Computed values

compound & system & functional & remark & electron-impact ionization rate coefficient (Maxwellian electrons, kT = 2 eV) [m³/s] & electron-impact ionization rate coefficient (Maxwellian electrons, kT = 3 eV) [m³/s] & electron-impact ionization rate coefficient (Maxwellian electrons, kT = 5 eV) [m³/s] & electron-impact ionization rate coefficient (Maxwellian electrons, kT = 10 eV) [m³/s] \\
\hline
gaseous InMe(iBu) & name: isobutyl(methyl)indium & binary-encounter-Bethe (BEB) theory on Hartree-Fock orbitals with an ωB97M-V threshold & not checked against measurements & 1.1e-15 & 5.8e-15 & 2.9e-14 & 1.3e-13 \\